DFT results

r2SCAN predicts that matlockite-type barium hydride chloride has a least direct gap in r2SCAN, from whose bands the model starts of 3.73 eV.